## an O vacancy holding one H in amorphous In-Ga-Zn oxide (In:Ga:Zn = 1:3:6), mean over sites, Fermi level at the conduction band minimum, against ½O2 and ½H2
HSE06 results
remark: a learned potential made the glass; not checked against measurements; some of its traps are shallow in r2SCAN, and may ionise in a larger cell
defect formation energy, q = -1: 4.36 eV